At the scalar-relativistic Hartree-Fock level, an isolated neutral C–Xe atom pair (lowest-energy state found, zero impact parameter, as a function of c.m. collision energy) (remark: not checked against measurements) shows a distance of closest approach at 1000 eV of 0.4416 angstrom and a distance of closest approach at 3000 eV of 0.2779 angstrom.

According to scalar-relativistic ωB97M-V, an isolated neutral Te–Au atom pair (lowest-energy state found, zero impact parameter, as a function of c.m. collision energy) (remark: not checked against measurements) has a distance of closest approach at 1000 eV of 0.771 angstrom and a distance of closest approach at 3000 eV of 0.567 angstrom.

At the scalar-relativistic r²SCAN level, an isolated neutral Ru–Tl atom pair (lowest-energy state found, zero impact parameter, as a function of c.m. collision energy) (remark: not checked against measurements) shows a distance of closest approach at 300 eV of 0.991 angstrom, a distance of closest approach at 1000 eV of 0.747 angstrom and a distance of closest approach at 3000 eV of 0.548 angstrom.

At the scalar-relativistic PBE0 level, an isolated neutral Ru–W atom pair (lowest-energy state found, zero impact parameter, as a function of c.m. collision energy) (remark: not checked against measurements; lacks spin-orbit coupling, which matters here) shows a distance of closest approach at 1 eV of 1.675 angstrom, a distance of closest approach at 3 eV of 1.629 angstrom, a distance of closest approach at 10 eV of 1.518 angstrom, a distance of closest approach at 30 eV of 1.363 angstrom and a distance of closest approach at 100 eV of 1.151 angstrom.